{"formula": "a regular Al-O bond near the interface of Al2O3 on GaN(0001)", "case": "1.1 Å into the amorphous Al2O3 from interface 2, the N face, (000-1), of GaN against Al2O3, total charge 0, reaction: among the atoms of Al-O + HF, a step that breaks Al-O and O-H and forms Al-O and O-H", "xc": "HISS", "remark": "one path at one site in one model; a more direct path may be much lower; not checked against measurements", "E_TS relative to neutral site + HF(g) [eV]": 2.40}
{"formula": "O-vacancy defect near the interface between Si₄O₅N₂ and Si(001)", "case": "4.7 Å into the amorphous Si4O5N2 from interface 1, total charge 0, reaction: among the atoms of Si-Si + HF, a step that breaks F-H and forms Si-H and Si-F", "xc": "HISS", "remark": "one path at one site in one model; a more direct path may be much lower; not checked against measurements", "E_TS relative to neutral site + HF(g) [eV]": 0.44}